Simulation summary

crystal, space group, functional, bandgap calculated with spin–orbit coupling (SOC) [eV]
Ba8LaRh7F40, P-1, hybrid DFT (HSE06), 2.90